DFT results

Compound; Symmetry; System; Theory; Remark; Result
luzonite Ga3AlAs4; #215; K interstitial (K_i), ordered phase of the alloy; r²SCAN; this charge state isn't settled; dNN(K–As) at q = -1 2.82 Å
O-covered Pt(111) (0.25 ML, fcc sites, 2×2); -; "C atom (in C5H4N; bonded to H and 2 C; 3.7 Å above the adsorbate-free surface's top heavy atom) of reacted pyridine (split into C5H4N (on O and Pt) and H (on Pt)), at a coverage of 0.94/nm²"; PBEsol ΔSCF on r2SCAN+rVV10 geometries; "its lab check passed, but had no case like this; other products may be lower"; C 1s core-level binding energy relative to EF (calibrated against one experimental peak) 284.32 eV
In-Ga-Zn oxide (amorphous, 2:1:1 metal atomic ratio); -; "In atom (neighbours O at 2.13, 2.19, 2.20, 2.23 and 2.25 Å; H at 1.79 Å; nearest metal In at 2.93 Å; 1.79 Å from the defect) at an O vacancy holding two H (charge 0; as two H on metals; the missing O was bonded to 1 In, 2 Ga and 1 Zn; nearest metals Ga at 1.7 Å, Zn at 1.8 Å, In at 2.2 Å, Ga at 3.1 Å and In at 3.7 Å)"; r2SCAN ΔSCF; "not checked against measurements; a learned potential made the glass"; core-electron binding energy shift ΔCEBE of In 3d from the In mean in the defect-free film -0.14 eV
MoTe2 (2H polytype, P63/mmc) containing 5.4×10²⁰ S atoms per cm³ on 2.08% of its Te lattice sites; -; ordered uncharged dopants in a bulk layered crystal, r2SCAN+rVV10-optimized lattice of the undoped material, spin-orbit effects ignored; r2SCAN on r2SCAN+rVV10 geometries; not checked against measurements; "CB velocity ratio (doped/undoped, corrected for zone folding, at the EF expected for 1 e⁻ per dopant) 0.98; spectral weight of the unfolded conduction band at the level corresponding to one electron per dopant 87 %; site-projected CB weight on S (at the filling level for 1 electron/dopant) 0.3 %; pre-doping CB weight on the replaced atom at EF for 1 e⁻ per dopant 0.5 %"
monolayer of MoS2, then modified (S replaced by 2 O: 2.9 per nm²); -; recoil ejection of MoO from the surface, E_recoil = 9.188 eV applied to MoO as a whole along the outward surface normal, 1 Mo-S and 3 Mo-O surface bonds, Mo 1.53 Å below the topmost atom, 1.40 nm² cell, 0 K, single trajectory, desorbing fragment = kicked atoms and any ligands dragged along, minus those lost; r2SCAN molecular dynamics; -; "kinetic energy of the departing fragment along the surface normal at t = 14.53 fs 7.50 eV; kinetic energy of the departing fragment along the surface normal at t = 29.45 fs 5.68 eV; kinetic energy of the departing fragment along the surface normal at t = 46.9 fs 3.82 eV; kinetic energy of the departing fragment along the surface normal at t = 67.9 fs 2.84 eV; kinetic energy of the departing fragment along the surface normal at t = 91.9 fs 2.29 eV; kinetic energy of the departing fragment along the surface normal at t = 118.9 fs 1.73 eV"
the first transition state in the aqueous cleavage of the Si-Si bond of SiH(SiH3)2-SiH3 (a cluster model of silicon) by OH⁻; -; "1 further explicit water, etchant at 1 mol/L, associative path; at this point: Si-O forms"; B3LYP-D4/C-PCM; -; "Si(central)–Si(leaving) bond length 2.336 Å; absolute value of the imaginary frequency 105 cm-1; Si···O distance for the bond being formed 2.256 Å; angle θ between the incipient bond and the bond to the leaving group (LG) 81 deg"
bare Si(001)-2×1; -; band of the Si-H stretch of SiH bonded to three Si (one mode per cell) at the reacting site after the step GeH3CH3(g) → GeH2CH3* + H* (at the two atoms of one dimer (bare Si and bare Si)), 2.4 nm² per periodic cell; PBEsol; the product may have lower forms; ω_harm 2087 cm-1
clean (-111) face of ZrO2 in the monoclinic phase; -; "C atom (bonded to 2 H, C and Al; C-C 1.54 Å, C-Al 2.00 Å) of intact adsorbed AlEt3, at a coverage of 0.75/nm²"; r2SCAN+rVV10; -; "min. C-H bond distance 1.10 Å; maximum bond distance r_max(C–H) 1.11 Å; height above the topmost non-hydrogen atom of the adsorbate-free surface 2.0 Å"
unsupported single-layer h-BN containing one B monovacancy (V_B) with a single S atom on it; -; at the top of the permeation barrier; RPBE-D3(0) on r2SCAN+rVV10 geometries; -; total magnetization 1 μ_B
OH-terminated 4H-SiC(0001), one OH per outermost Si atom; -; ordered monolayer of the aminosilane C15H33NSi (O-H* + R-SiMe2(NMe2) → O-SiMe2R* + HNMe2, R = undec-10-enyl); r2SCAN+rVV10 on rev-vdW-DF2 geometries; "not checked against measurements; on the hexagonally stacked one of this polytype's two terraces; a small difference, which magnifies errors; at one density or more, the reference surface relaxed to a lower form"; "ΔE_rxn per additional molecule for a coverage change from 2.04 to 2.44 nm⁻² (exothermic if negative) -0.3 eV; ΔE_rxn per additional molecule for a coverage change from 2.44 to 3.05 nm⁻² (exothermic if negative) -1.2 eV"
AlP (F-43m) with Be on 1.56% of the Al sites (3.8×10²⁰ cm⁻³); -; periodic array of neutral dopants, at the undoped r2SCAN lattice, no spin-orbit coupling; LAK on r2SCAN geometries; not checked against measurements; EV − EF (undoped host with the same number of holes in jellium) 0.080 eV
AlN (P63mc) with Te on 2.78% of the N sites (1.3×10²¹ cm⁻³); -; periodic array of neutral dopants, at the undoped r2SCAN lattice, site symmetry m, no spin-orbit coupling; r²SCAN; "not checked against measurements; the valence band edge is ill-defined"; "computed centroid of the second-lowest majority-spin impurity band in the band gap, measured from the valence band maximum 3.70 eV; computed bottom of the second majority-spin impurity band from the bottom of the gap, above the valence-band edge 3.53 eV; computed E_top − E_VBM of the second-lowest majority-spin impurity band in the gap 3.77 eV; filling fraction of the second-lowest in-gap impurity band in the majority-spin channel 100 %; percentage of the second-lowest majority-spin gap impurity band residing on the Te atom 0.0 %; site-projected weight on the neighbors of Te (second in-gap impurity band from the bottom, majority spin) 24 %"